{"compound": "ScTiRu", "space_group": "P-62m, #189", "method": "HSE06", "bulk modulus [GPa]": 133}
{"compound": "CoPd3Ni8", "space_group": "C2/m, #12", "method": "PET-OMat-S (machine-learned potential)", "bulk modulus [GPa]": 183}
{"compound": "Ir2PtAl4", "space_group": "R-3m, #166", "method": "PBEsol", "bulk modulus [GPa]": 192}
{"compound": "Ca2Pd3Au", "space_group": "R-3m, #166", "method": "MACE-MPA-0 (machine-learned potential)", "bulk modulus [GPa]": 79}
{"compound": "CoMn8", "space_group": "I4/mmm, #139", "method": "PET-OMat-S (machine-learned potential)", "remark": "not the ground state", "bulk modulus [GPa]": 98}
{"compound": "Cs3KAuCl3", "space_group": "P4/mmm, #123", "method": "PBEsol", "bulk modulus [GPa]": 14}
{"compound": "RbCuSe", "space_group": "P-6m2, #187", "method": "PBEsol", "bulk modulus [GPa]": 39}
{"compound": "In2Ga3Sb5", "space_group": "Imm2", "method": "PBEsol", "bulk modulus [GPa]": 47}
{"compound": "BaSrAlNbO6", "space_group": "F-43m", "method": "PBEsol", "bulk modulus [GPa]": 177}
{"compound": "In2Ga2P3Sb", "space_group": "Cmm2", "method": "PET-OMAD-S (machine-learned potential)", "bulk modulus [GPa]": 62}
{"compound": "Ta3W5", "space_group": "Im-3m, #229", "method": "EAM (force field)", "bulk modulus [GPa]": 260}
{"compound": "LuNi4Ge", "space_group": "F-43m, #216", "method": "PBEsol", "bulk modulus [GPa]": 164}
{"compound": "Ba2Cu2STeSe", "space_group": "Cm, #8", "method": "PET-OMAD-S (machine-learned potential)", "bulk modulus [GPa]": 46}
{"compound": "Sc3HgGa2", "space_group": "P4/mmm", "method": "PBEsol", "bulk modulus [GPa]": 86}
{"compound": "HfSc2Au", "space_group": "P4/mmm, #123", "method": "HSE06", "bulk modulus [GPa]": 91}
{"compound": "La2Ag3AuSi4", "space_group": "C222, #21", "method": "PBEsol", "bulk modulus [GPa]": 111}